compound; case; theory; remark; result
α-cristobalite SiO2(101) with 4.9 single silanols per nm²; "etch step (*O)3Ge(OH) + HF(g) + H2O(g) → (*O)3GeF + H2O(g) + H2O(g) (HF replacing OH, with H2O as the proton's relay; Ge in place of the reacting Si atom), 1.63 nm² cell"; rev-vdW-DF2//r2SCAN+rVV10; "r2SCAN+rVV10 missed its lab check on barriers; a lower path may exist"; "activation energy from the adsorbed state 0.72 eV; ETS (relative to separated reactants) -0.55 eV; energy barrier for the back reaction from the adsorbed product complex 0.54 eV; overall energy barrier (largest increase from any state to a subsequent one, including desorption) 1.20 eV"
H-covered Si(001)-2×1, strained by −1.5% in its plane; "reaction SiH4(g) + H* → SiH3* + H2(g) (exchange with a surface group; the molecule's Si atom gives one of its own H atoms to the leaving group, and takes the surface's) at a surface Si atom, 2.29 nm² cell"; RPBE//r2SCAN+rVV10; not checked against measurements; "activation energy from the adsorbed state 2.20 eV; TS energy vs. separated reactants 2.38 eV; reverse barrier height with respect to the products in their adsorbed state 2.29 eV; overall energy barrier including desorption (largest rise from any state to a later one) 2.38 eV"